1. Ti3CuO (space group Cmcm): r2SCAN+rVV10 calculated density 5.76 g/cm3, ΔE vs. competing phases 28 meV per atom, E_coh per atom 5.62 eV per atom, density of states at the Fermi energy 0.74 per eV per atom
2. Zr3TaN4 (space group R-3m, rhombohedral): r2SCAN meta-GGA calculated density 9.10 g/cm3, ΔE vs. competing phases 98 meV per atom, E_coh per atom 7.23 eV per atom, density of states at the Fermi energy 0.34 per eV per atom
3. Sc3Zn3N (space group Fd-3m, cubic): r2SCAN meta-GGA calculated density 5.31 g/cm3, ΔE vs. competing phases -3 meV per atom, E_coh per atom 3.96 eV per atom, density of states at the Fermi energy 0.41 per eV per atom
4. Ge12Si52C (space group Cmm2), no spin: r2SCAN meta-GGA calculated density 2.93 g/cm3, E_coh per atom 4.51 eV per atom
5. Lu15Cu16WO48 (space group Cm, monoclinic): r2SCAN+U calculated density 8.82 g/cm3, ΔE vs. competing phases 104 meV per atom
6. Tm2MgSe4 (space group Fd-3m): r2SCAN+rVV10 calculated density 5.99 g/cm3, ΔE vs. competing phases 0 meV per atom
7. BeGeN2 (space group Pna21, orthorhombic): r2SCAN meta-GGA calculated density 4.96 g/cm3, ΔE vs. competing phases -161 meV per atom, E_coh per atom 5.08 eV per atom
8. MgIn2Se2S2 (space group R-3m, rhombohedral): r2SCAN+rVV10 calculated density 4.43 g/cm3, ΔE vs. competing phases 9 meV per atom, E_coh per atom 3.65 eV per atom